formula, space group, case, method, remark, result
Cs2MgPbCl6, Fm-3m, -, DFT (PBEsol), -, formation energy from the elements -1.79 eV per atom
LuO₈ScV₂, I4̄, -, HSE06 hybrid DFT, -, crystallographic density Dx 5.722 g/cc; avg. NN distance rNN 1.802 Å; lattice parameter a 4.905 Å; lattice parameter c 10.85 Å; average distance from Lu to its 8 nearest neighbors 2.311 Å; average distance from Sc to its 8 nearest neighbors 2.255 Å
Ag₃FO₄S, P4̄3m, uniaxially strained by -2% along [110], TM, -, cell volume per atom 13.6 Å3/atom
AgGeRhS₄, Imma, -, TASK, doubtful, me* 0.50 mₑ